Formula	Symmetry	System	Theory	Mean density of states in a window of roughly ±0.2 eV centred on E_F [states/eV per atom]
HfMoN2	P-6m2	(11-20) surface plane, 4.5 Å film	PBEsol	0.585